Compound  Space group  System  Theory  Result
rhombohedral GeSb<sub>2</sub>Se<sub>2</sub>Te<sub>2</sub>  R3m, no. 160  -  optB86b-vdW  theoretical gap between filled and empty levels 0.148 eV
cubic tungstia  -  N atom occupying an O lattice site (N<sub>O</sub>), 16.7% N doping  DFT-HSE06  theoretical gap between filled and empty levels 0.000 eV; net spin moment of the cell 1 μB; largest spin moment on one atom 0.715 μB